Calculated properties

When Ti5AgZn4 [P4/mmm, tetragonal] is calculated with r2SCAN, the formation energy per atom is -0.20 eV per atom.